compound, symmetry, case, method, remark, magnetic moment [μ_B/atom]
D019 Fe3Ge, P63/mmc, "(10-11) surface, 6.0 Å film", WC, -, 1.58
AuCoS2(10-10) surface, R-3m, 4.8 Å film, r²SCAN, doubtful, 0.23
Mn6CN2(11-20) surface, P-31m, 7.1 Å film, GGA-PBEsol, -, 1.43
Rb3CrH6, Fm-3m, -, r²SCAN, -, 0.30